Calculated properties

Within r2SCAN+rVV10//rev-vdW-DF2, Al(CH3CH(CH2)CH3)2(Me-amd) on Al/Sc-terminated Al3Sc(111) (Me-amd: N,N'-dimethylacetamidinate) (remark: the same calculation in rev-vdW-DF2 missed its lab check on binding energies) is found to have an adsorption Gibbs free energy ΔG_ads(T, p) at T = 200 °C and p = 10 Pa, harmonic approximation of 0.09 eV, an adsorption Gibbs free energy ΔG_ads(T, p) at T = 300 °C and p = 10 Pa, harmonic approximation of 0.44 eV and an adsorption Gibbs free energy ΔG_ads(T, p) at T = 400 °C and p = 10 Pa, harmonic approximation of 0.78 eV.
O vacancy with added N near the amorphous HfO2/amorphous In3GaZn2O8 interface (0.5 Å into the a-In3GaZn2O8 from interface 2) was studied in DFT (r2SCAN) (remark: one site in one model; the defect moves or rebonds away from this site; a lower structure may be missing; not checked against measurements), where its dissociation energy for release of a free N atom, EF at midgap of a-In3GaZn2O8 equals 1.70 eV and its energy gain on capture of a free N atom (positive if bound), Fermi level at the a-In3GaZn2O8 conduction band minimum equals 2.29 eV.
Within optB86b-vdW, a 5-layer stack of MoS2 in AbA BcB AbA BaB CbC stacking (stacking sequence read from the bottom up, capital letters denote anions) (remark: not checked against measurements) is found to have a lattice parameter fixed to that of the isolated monolayer of 3.161 Å, an interlayer binding energy per unit area per interface of 25.26 meV/Å^2, a potential step ΔV (upper minus lower vacuum) of 59.2 mV and an out-of-plane dipole moment per unit area P_2D (positive upward) of 0.524 pC/m.
Within rev-vdW-DF2, an ordered monolayer of the thiol C11H22S (R-SH → RS* + ½ H2, R = undec-10-enyl) on Ru(0001) (clean surface) (remark: not checked against measurements; a small difference, which magnifies errors) is found to have an incremental reaction energy per added molecule (3.97 → 4.54 nm⁻², negative if exothermic) of -3.0 eV and an incremental reaction energy per added molecule (4.54 → 5.29 nm⁻², negative if exothermic) of -2.6 eV.
Within r2SCAN ΔSCF on r2SCAN+rVV10 geometries, a Si atom (bonded to 3 H and Si; one of 2 alike) of gaseous disilane (Si2H6) (in the isolated-molecule limit) is found to have a Si 2p3/2 binding energy (referenced to the vacuum level, calibrated to one measured line) of 106.58 eV, a Si 2p3/2 binding energy shift relative to Si bonded to 4 H in gas-phase SiH4 of -0.52 eV, an initial-state component of the Si 2p3/2 binding energy shift with respect to Si coordinated by 4 H atoms in gaseous SiH4 of 0.03 eV and a Si 2p3/2 BE shift due to final-state effects, referenced to Si with 4 bonded H neighbors in SiH4 vapor of -0.55 eV.
a single N-for-O substitution in a low-density model of amorphous InGaZnO4 at 5.53 g/cm³ (charge +1, as N bonded to an O, with O bonded to Zn at 2.02 Å, Zn at 2.03 Å, Zn at 2.33 Å, and N bonded to Ga at 2.06 Å, In at 2.14 Å, In at 2.18 Å) was studied in DFT (r2SCAN) (remark: a learned potential made the glass), where its O–N bond length equals 1.557 Å, its wavenumber of the highest harmonic normal mode of the defect in a frozen host equals 707 1/cm, its Bader charge q_Bader of that O equals -0.90 e and its Bader charge q_Bader of that N equals -0.91 e.
gaseous [Al(NMe2)3]2 (name: tris(dimethylamido)aluminium dimer) was studied in B2GP-PLYP-D3(BJ)//ωB97X-D3(BJ) (remark: not checked against measurements), where its adiabatic ionization potential with rearrangement of the cation equals 6.63 eV.
Within harmonic transition-state theory on r2SCAN+rVV10//rev-vdW-DF2, the elementary step CH3C(CH)O* → CH3C(C)O* + H* on the Si-terminated (011) surface of MnP-type RhSi (axes b < a < c) (remark: the same calculation in rev-vdW-DF2 missed its lab check on barriers) is found to have a 200 °C forward rate constant, log10(k/s⁻¹) of -0.8, a 300 °C forward rate constant, log10(k/s⁻¹) of 1.7, a 400 °C forward rate constant, log10(k/s⁻¹) of 3.4 and a log10 of the site-normalized backward rate constant in s⁻¹ at unit coverages, 300 °C of 7.8.